Measurements on MnS (α, Fm-3m) find an ordered moment of 5 μB (for Mn, low temperature, neutron diffraction). Within HSE, MnS (manganese sulfide) in P42/mnm, no. 136 is found to have a largest spin moment on one atom of 4.271 μB. YPdAl5 in P4/mmm, no. 123 (uniaxial strain ε = +0.5% along [100]) was studied in r2SCAN+D3(BJ)-ATM, where its density of states within about 0.2 eV of the Fermi level equals 0.284 states/eV per atom, its energy relative to the unstrained cell equals 0.278 meV/atom and its uniaxial stress, positive in tension equals 0.979 GPa. ZrCu2Si in P63/mmc, no. 194 was studied in HSE, where its theoretical band gap equals 0.00 eV. dimorphite (tetraarsenic trisulfide) (biaxially strained by +1% in the (001) plane) was studied in rev-vdW-DF2, where its hole mass (harmonic mean over directions) equals 1.178 m_e, its energy relative to the unstrained cell equals 0.204 meV/atom and its mean in-plane stress, positive in tension equals 0.153 GPa. SrAg2SeTe in P3m1, no. 156 was studied in PET-OMAD-S (machine-learned potential) (remark: without LO-TO splitting), where its top optical phonon equals 149 cm⁻¹. Within GGA-PBEsol, CoIn2TiO6 in R3 (+2.25% biaxial strain in the (0001) plane, other dimensions held) is found to have a net moment of 0.30 μB per atom. CaMg5Se6 in C2/m, no. 12 (biaxially strained by +1.6% in the (100) plane) was studied in GGA-PBEsol, where its hole mass (harmonic mean over directions) equals 0.356 m_e, its energy relative to the unstrained cell equals 4.038 meV/atom and its mean in-plane stress, positive in tension equals 1.909 GPa. Ag4Au5Zn in P2/m, no. 10 (uniaxial strain ε = +1% along [100]) was studied in r²SCAN, where its lattice constant a equals 7.220 Å, its lattice constant b equals 2.887 Å, its lattice constant c equals 8.422 Å, its density equals 14.37 g/cm³, its mean distance to the nearest neighbour equals 2.797 Å and its shortest distance from Ag to its first shell of neighbours equals 2.858 Å. Within HSE, Sc2Bi2TeSe in P4mm, no. 99 (biaxially strained by -1% in the (100) plane) is found to have a density of states within about 0.2 eV of the Fermi level of 0.092 states/eV per atom, an energy relative to the unstrained cell of 1.718 meV/atom and a mean in-plane stress, positive in tension of -1.014 GPa. As measured, unstrained Fe3B (phase not stated) has a density of 7.383 g/cm³ (X-ray). Within GGA-PBEsol, Fe3B (triiron boride) in I-42m, no. 121 (biaxially strained by -3% in the (001) plane) is found to have a lattice constant a of 8.176 Å, a lattice constant c of 4.235 Å, a density of 8.369 g/cm³, a mean distance to the nearest neighbour of 2.065 Å, a shortest distance from B to its first shell of neighbours of 2.046 Å and a longest distance from B to its first shell of neighbours of 2.180 Å. CeHI2 in P63/mmc, no. 194 was studied in rev-vdW-DF2+SOC, where its density of states within about 0.2 eV of the Fermi level equals 1.673 states/eV per atom, its largest spin moment on one atom equals 0.915 μB and its largest orbital moment on one atom, in size equals 0.842 μB. In2GaSe2S in P3m1, no. 156 was studied in r2SCAN+D3(BJ), where its mean electron mass equals 0.14 electron masses. Sc5Ge3 in P63/mcm (-1.5% biaxial strain in the (0001) plane) was studied in r²SCAN, where its volume equals 19.7 Å³ per atom. Y6WSe12 in R-3, no. 148 was studied in PET-OMAD-S (machine-learned potential), where its bulk modulus equals 54 GPa. Within rVV10, W5Se2 in I4/mmm, no. 139 is found to have a density of 14.11 g/cm³, a mean distance to the nearest neighbour of 2.719 Å, a lattice constant a of 3.201 Å, a lattice constant c of 24.74 Å and a mean distance from the W site to its first shell of neighbours of 2.911 Å. Within PBEsol+SOC, FeWS2Se2 in C2/m, no. 12 is found to have a density of states within about 0.2 eV of the Fermi level of 0.603 states/eV per atom, a largest spin moment on one atom of 2.245 μB and a largest orbital moment on one atom, in size of 0.061 μB.